Compound; Space group; System; Method; Remark; Result
monoclinic Nb2 Pd1 Te6; C2/m; 2D slab, layer count 1; r2SCAN+D3(BJ); -; formation energy -0.36 eV per atom
hexagonal Ni1 P3 Sr2 Zn2; P63/mmc; Au at the Zn position (Au_Zn), substituted fraction x = 1/12; DFT-PBEsol; -; substitution energy 0.89 eV
Ba2Sr7; P-3m1; (10-11) surface, 10.5 Å film; hybrid DFT (HSE06); doubtful: it includes the strain energy of another functional's geometry; surface energy 0.35 J/m²
monoclinic Re1 S6 Ta1 W1; Cm; 2D slab, 2L; DFT (LDA); doubtful; ionization energy 5.50 eV
rhombohedral Cd1 Mg1 S6 Zn4; R3; Ga at the Cd position (Ga_Cd), substituted fraction x = 1/4; hybrid DFT (HSE06); doubtful: the cell isn't fully relaxed; "calculated widest gap near the Fermi level 2.463 eV; calculated gap between filled and empty levels 0.391 eV; net spin moment of the cell 1 μB; largest spin moment on one atom 0.277 μB"
Cs2Sn2Cl5I; Amm2; -; DFT (r2SCAN); -; "lattice constant a 5.594 Å; lattice constant b 11.89 Å; lattice constant c 11.38 Å"
CsRbH2Br3Cl; C2; -; r2SCAN50; -; calculated band gap 8.00 eV
KNaMg2Bi2; P4mm; Te substituting for Bi (site 1 of 2), 1 in 8; hybrid DFT (HSE06); doubtful: it includes the strain energy of another functional's geometry; substitution energy -0.25 eV
HPbOI; -; P substituting for O in a sheet, 16.7% P; hybrid DFT (HSE06); -; electron affinity 5.02 eV
Hf2PtS5Se; P3m1; -; RS-DDH; -; "calculated widest gap near the Fermi level 1.024 eV; calculated gap between filled and empty levels 1.024 eV"
orthorhombic Ni5 Ru3 Si12; C222; -; DFT-PBEsol; -; volume 13.0 Å³ per atom
K2HfTaO6; Fm-3m; neutral N interstitial, 40-atom cell, from the pure elements; rev-vdW-DF2; doubtful: it includes the strain energy of another functional's geometry; formation energy 1.59 eV